Simulation summary

| Crystal | Symmetry | Case | Method | ΔE<sub>sub</sub> [eV] |
|---|---|---|---|---|
| PdPt<sub>5</sub>Si<sub>3</sub> | C2 | Au<sub>Pd</sub> defect, substitution level 1/4 | PBE | 1.25 |